{"compound": "monoclinic CrPtS4", "space_group": "#10", "system": "biaxially strained by +1% in the (100) plane", "method": "DFT-HSE06", "maximum local spin moment [Bohr magnetons]": 2.801}
{"compound": "monoclinic SnGeSiO6", "space_group": "#3", "method": "DFT-PBE", "ΔEf [eV/atom]": -1.81}